At the r2SCAN meta-GGA level, trigonal Ti$_3$Ta$_3$C$_4$N$_2$ (P-3m1) shows a density of 10.10 g/cm³, an energy above competing phases of 29 meV/atom, a cohesive energy of 7.66 eV/atom and a states at Fermi level of 0.36 per eV per atom.
At the HSE06 hybrid DFT level, rhombohedral LiCaTiTaO$_6$ (R3) shows a theoretical least direct gap of 4.79 eV and a theoretical band gap with spin-orbit coupling of 4.69 eV.